Calculated properties

compound	space group	system	functional	result
W2Se3S	P-6m2	-	r2SCAN+rVV10	W-projected mean phonon frequency 168 cm^-1; Se-projected mean phonon frequency 204 cm^-1; S-projected mean phonon frequency 324 cm^-1
europium bromide EuBr2	P4/n	-	r2SCAN+rVV10	root-mean-square displacement of Eu along one axis at 298 K 0.124 Å; root-mean-square displacement of Br along one axis at 298 K 0.130 Å
potassium terbium copper sulfide KTb2CuS4	Cmcm	-	DFT-r2SCAN	ε_∞ 5.86; ionic dielectric constant 8.19; real part of the refractive index 2.42; n_max − n_min 0.231; R (below E_g) 0.173; high-frequency polarizability α_∞ 27.1 Å³ per formula unit
SbO2	Pna21	conduction electrons	HSE06+SOC	Seebeck coefficient at 300 K and a carrier concentration of 1e+18 cm⁻³ -523 uV/K; Seebeck coefficient at 300 K and a carrier concentration of 1e+19 cm⁻³ -326 uV/K; Seebeck coefficient at 300 K and a carrier concentration of 1e+20 cm⁻³ -143 uV/K; Seebeck coefficient at 300 K and a carrier concentration of 1e+21 cm⁻³ -31 uV/K